Calculations on B on Si's site next to interstitial Ni in diamond cubic Si in Fd-3m (charge -1, C3v symmetry) with HSE06 at r²SCAN's lattice (remark: further local modes may be missing) yield a B–Ni bond length at the defect (64-site supercell, single k-point) of 2.006 angstrom.